compound; symmetry; method; formation energy [eV per atom]; observed
Sc2HfAlN; P4/mmm; PBEsol; -1.07; -
LaCo2PbSi; I4mm; r²SCAN; -0.31; -
CsSnBr3; R-3c; r2SCAN+rVV10; -1.54; -
rock-salt GaN; Fm-3m; RPA@r2SCAN; -0.16; GaN (P63mc): formation enthalpy = -37.7 kcal/mol (standard heat of formation extracted from N2 equilibrium pressure curve, equilibrium N2 pressure)